Calculated properties

* PdPt5B4 in #5: r²SCAN+rVV10 N(E) within ~0.4 eV of EF 0.142 states/eV per atom